Calculated properties

nickel disulfide, iridium replacing nickel (Ir_{Ni}) in a sheet, 1 of 8 replaced by DFT (r2SCAN) -> a 5.252 Å, b lattice parameter 5.350 Å, thickness d from the bottommost to the topmost atom 1.177 Å, ⟨d⟩ from the doped site to its 4 NNs 2.247 Å, per-atom area change ΔA/A0 2.454 %